First-principles data

compound & symmetry & case & method & surface formation energy with respect to the bulk and H$_2$ molecules [J/m^2] \\
\hline
Ge & Ia-3 & (110) surface, 7.5 Å film, hydrogen-capped & PBE & 0.397 \\
wurtzite SiGe(11$\bar{2}$0) & No. 186 & H-terminated 11.9 Å slab & MACE-MPA-0 (machine-learned potential) & 0.161 \\